## La6ZnSiC2 in P4/mmm
PBEsol results
ρ_calc: 6.010 g/cm^3
avg. NN distance rNN: 2.748 Å
unit-cell parameter a: 5.081 Å
unit-cell edge length c: 10.18 Å
average Si-site bond length (12 nearest neighbors): 3.569 Å

## monoclinic Zn4HfSnO8 in P2/m
PBE results
ρ_calc: 6.738 g/cm^3
avg. NN distance rNN: 1.983 Å
unit-cell parameter a: 5.272 Å
cell length b: 3.291 Å
unit-cell edge length c: 9.752 Å
conventional unit cell angle β: 90.25 degrees